Calculated properties

crystal; symmetry; system; theory; remark; phonon frequency (below which 50% of the heat is carried) [THz]; phonon mean free path (below which 50% of the heat is carried) [nm]
4H-SiC; P63mc; Ru on C's site, 4H polytype, quasi-cubic (k) C site, neutral, 1e20 defects/cm³, 300 K, relaxation-time approximation; r2SCAN + T-matrix and Boltzmann transport; this method missed its lab check; 4.7; 260